Computed values

1. AlPdSr2 (11-20) surface (space group R3m), 4.4 Å slab: hybrid DFT (HSE06) (remark: doubtful: it includes the strain energy of another functional's geometry) surface energy 0.57 J/m2
2. AlMo2Ti (110) surface (space group F-43m), 6.6 Å slab: DFT (r2SCAN) surface energy 2.29 J/m2
3. GaZr4PN2 (11-20) surface (space group P-6m2), 8.3 Å slab: hybrid DFT (HSE06) (remark: doubtful: it includes the strain energy of another functional's geometry) surface energy 1.94 J/m2
4. V6W5Mo (space group Immm), (001) surface, 19.3 Å film: BEEF-vdW (remark: doubtful: it includes the strain energy of another functional's geometry) surface energy 3.03 J/m2
5. MnNi5Zn6 (space group Immm), (001) surface, 5.6 Å film: PET-OMat-S (machine-learned potential) surface energy 1.50 J/m2
6. Ti6CoCu5 (space group Cmm2), (010) surface, 19.4 Å film: optPBE-vdW (remark: doubtful: it includes the strain energy of another functional's geometry) surface energy 1.74 J/m2
7. Co2MoSi3 (space group R3m), (11-20) surface, 9.5 Å film: vdW-DF3-opt2 (remark: doubtful: it includes the strain energy of another functional's geometry) surface energy 2.42 J/m2
8. Al6Cu3Sr2 (10-10) surface (space group P-62m), 6.7 Å slab: rev-vdW-DF2 (remark: doubtful: it includes the strain energy of another functional's geometry) surface energy 1.03 J/m2
9. Cu4PtCo (10-10) surface (space group P-3m1), 6.7 Å slab: optPBE-vdW (remark: doubtful: it includes the strain energy of another functional's geometry) surface energy 1.69 J/m2
10. Zr3Sn (space group Pm-3m), (111) surface, 7.6 Å film: DFT-PBEsol surface energy 1.54 J/m2
11. AuZr4As (101) surface (space group P4/mcc), 8.4 Å slab: DFT (r2SCAN) surface energy 1.63 J/m2
12. Cu2CaGeS4 (100) surface (space group I-42m), 14.5 Å slab: PET-OMat-S+D3(BJ) (machine-learned potential) surface energy 0.82 J/m2
13. Rh2TaMg (110) surface (space group P4/mmm), 4.3 Å slab: DFT-PBEsol surface energy 1.94 J/m2
14. GeSiC (010) surface (space group Cm), 8.3 Å slab: DFT (r2SCAN) (remark: doubtful: the cell may not be fully relaxed) surface energy 1.30 J/m2
15. BiCoZr3 (100) surface (space group P21/m), 13.5 Å slab: DFT-PBEsol surface energy 1.21 J/m2
16. Zn3Cd2SSe4 (100) surface (space group C2), 9.1 Å slab: PET-OMAD-S (machine-learned potential) surface energy 0.69 J/m2